3C-silicon carbide, boron substituting for carbon (B_C), net spin moment: 1 μB for charge 0, 0 μB for charge -1
functional: HISS + one-dimensional multiphonon theory with HSE06 coupling
remark: from an extrapolated curve; near or past the s-wave limit, so it only shows fast capture; such values missed their lab check badly, and real capture can be far faster
direct multiphonon capture cross-section at 300 K (hole capture at charge -1): 5.3e-14 cm²